According to LAK on r2SCAN geometries, an O atom (bonded to 2 In, 1 Ga and 1 Zn; 3.01 Å from the defect) at an O vacancy (charge 0; the missing O was bonded to 3 In; nearest metals In at 1.7 Å, In at 1.8 Å, In at 2.1 Å, Zn at 3.1 Å and In at 3.2 Å) in InGaZnO4 in the amorphous state (remark: such values missed their lab check; a learned potential made the glass) has a C_Q(¹⁷O) of 2.48 MHz.